Calculated properties

Crystal; Symmetry; Case; Method; Remark; Result
hexagonal Ti₃Co₂Al₃; P6̄2m, no. 189; neutral Ti-on-Al antisite, 24-atom simulation cell; HISS; -; N(E) within ~0.4 eV of E_F 0.371 states/eV per atom
tetragonal PdZn₈; I4/mmm, no. 139; Ag replacing Zn (next to 2 Pd and 10 Zn), 1/24 substitution; WC; -; N(E) within ~0.4 eV of E_F 0.239 states/eV per atom
cubic Fe₃Ir; Fm3̄m, no. 225; neutral Ir vacancy defect, 32-atom simulation cell; r²SCAN+rVV10; -; "N(E) within ~0.4 eV of E_F 0.538 states/eV per atom; degree of spin polarisation around E_F -35.00 %; net spin magnetization integrated over the cell 74.97 μB; largest on-site spin moment 3.140 μB"
Ti3Se; Pm-3n; -; LDA; -; N(E) within ~0.4 eV of E_F 1.346 states/eV per atom
tetragonal ScPt₅P; P4/mmm, no. 123; neutral Pt-on-Sc antisite, 28-atom simulation cell; r²SCAN+SOC; -; N(E) within ~0.4 eV of E_F 0.412 states/eV per atom
φ-Mn₃Al₁₀; -; Re replacing Mn, 1/6 substitution; r2SCAN; -; "N(E) within ~0.4 eV of E_F 0.386 states/eV per atom; degree of spin polarisation around E_F -11.68 %; net spin magnetization integrated over the cell 9.568 μB; largest on-site spin moment 2.257 μB"
hexagonal Nb₃Te₄; P6₃/m, no. 176; I replacing Te (6-fold site), 1/16 substitution; r2SCAN; -; N(E) within ~0.4 eV of E_F 0.399 states/eV per atom
RuIrO4; I41md; neutral Ru vacancy, 24-atom cell; OFR2; -; N(E) within ~0.4 eV of E_F 0.549 states/eV per atom
tetragonal Ti₂Ag; I4/mmm, no. 139; Fe replacing Ti, 1/18 substitution; HSE06; -; "N(E) within ~0.4 eV of E_F 0.433 states/eV per atom; degree of spin polarisation around E_F 0.66 %; net spin magnetization integrated over the cell 4.974 μB; largest on-site spin moment 3.507 μB"
orthorhombic La₂Pt₄Ga₃Si; C222, no. 21; neutral Ga vacancy defect (5-fold site), 30-atom simulation cell; SCAN+rVV10; -; N(E) within ~0.4 eV of E_F 0.475 states/eV per atom
Co3Si; P63/mmc; Be substituting for Si, 1 in 6; HSE06; doubtful: the cell isn't fully relaxed; "N(E) within ~0.4 eV of E_F 0.278 states/eV per atom; degree of spin polarisation around E_F -15.92 %; net spin magnetization integrated over the cell 32.74 μB; largest on-site spin moment 2.006 μB"
Au5Ag4In6; Cm; Ge substituting for In (site 1 of 6), 1 in 18; HSE06; -; N(E) within ~0.4 eV of E_F 0.310 states/eV per atom
cubic Ir₇Al; Fm3̄m, no. 225; Hg replacing Al, 1/4 substitution; WC; -; N(E) within ~0.4 eV of E_F 0.816 states/eV per atom
tetragonal WMo₈; I4/mmm, no. 139; -; BEEF-vdW; -; N(E) within ~0.4 eV of E_F 0.645 states/eV per atom
tetragonal Sr₂TiMoO₆; P4/mmm, no. 123; -; r2SCAN; -; N(E) within ~0.4 eV of E_F 0.277 states/eV per atom
monoclinic Co₃RhPt₂Al₈; Cm, no. 8; -; PBEsol; -; "N(E) within ~0.4 eV of E_F 0.385 states/eV per atom; alloy formation enthalpy from the R3̄m parent compounds Co₂PtAl₄ and Rh₂PtAl₄ 4.172 meV atom⁻¹"
monoclinic ZrTiSiGe; Pm, no. 6; neutral Ti vacancy defect (7-fold site), 32-atom simulation cell; r2SCAN; -; N(E) within ~0.4 eV of E_F 0.425 states/eV per atom
rhombohedral Ta₄W₃; R3̄m, no. 166; -; HISS; -; N(E) within ~0.4 eV of E_F 0.673 states/eV per atom
monoclinic ScMnCo₂C; P2/m, no. 10; neutral C vacancy defect, 30-atom simulation cell; PBEsol; -; "N(E) within ~0.4 eV of E_F 0.748 states/eV per atom; degree of spin polarisation around E_F -39.48 %; net spin magnetization integrated over the cell 15.58 μB; largest on-site spin moment 2.213 μB"
HfRh2Ag; P4/mmm; neutral Ag vacancy, 32-atom cell; r2SCAN; -; N(E) within ~0.4 eV of E_F 0.856 states/eV per atom
hexagonal Co₂Al₅; P6₃/mmc, no. 194; -; HISS; -; N(E) within ~0.4 eV of E_F 0.124 states/eV per atom
AuTlSb; Pna21; In substituting for Tl (site 2 of 2), 1 in 8; vdW-DF2; -; N(E) within ~0.4 eV of E_F 0.383 states/eV per atom
trigonal Y₂Cu₆Al; P3̄m1, no. 164; Sc replacing Y, 1/6 substitution; r²SCAN+SOC; -; N(E) within ~0.4 eV of E_F 0.470 states/eV per atom
Sn2Si3; Cm; -; r2SCAN; doubtful: the average over energy may be far from the value at the Fermi level itself, and can even change the other way; N(E) within ~0.4 eV of E_F 0.060 states/eV per atom
tetragonal AgGa₂Se₄; P4̄2m, no. 111; -; PBEsol; -; N(E) within ~0.4 eV of E_F 0.409 states/eV per atom
rhombohedral Ni₂GaGeO₆; R3, no. 146; In replacing Ga, 1/4 substitution; HSE06; doubtful: the cells may be in different spin or electronic states, so their differences needn't come from the stated change; "N(E) within ~0.4 eV of E_F 0.072 states/eV per atom; largest on-site spin moment 1.678 μB"
triclinic AuCuSn₂; P1, no. 1; neutral Sn interstitial, 24-atom simulation cell; HISS; -; N(E) within ~0.4 eV of E_F 0.300 states/eV per atom
orthorhombic MgPd₆Ag₅; Cmmm, no. 65; -; PBEsol; -; N(E) within ~0.4 eV of E_F 0.489 states/eV per atom
cubic Ir₇Ni; Fm3̄m, no. 225; Ru replacing Ir (next to 12 Ir), 1/28 substitution; HSE12s; doubtful: the run may have ended in a false, metastable or unconverged electronic or spin state; "N(E) within ~0.4 eV of E_F 0.577 states/eV per atom; degree of spin polarisation around E_F -21.64 %; net spin magnetization integrated over the cell 11.2 μB; largest on-site spin moment 1.575 μB"
tetragonal RuRh₂Al₃; P4/mmm, no. 123; In replacing Al (8-fold site), 1/12 substitution; AM05; -; N(E) within ~0.4 eV of E_F 0.329 states/eV per atom
cubic Ni₄AgIn; F4̄3m, no. 216; Pd replacing Ag, 1/4 substitution; HSE06; "not the ground state; doubtful"; N(E) within ~0.4 eV of E_F 0.623 states/eV per atom
monoclinic IrPt₄Pd₃; C2/m, no. 12; Au replacing Pd (next to 4 Pd and 8 Pt), 1/12 substitution; PBEsol; -; N(E) within ~0.4 eV of E_F 1.424 states/eV per atom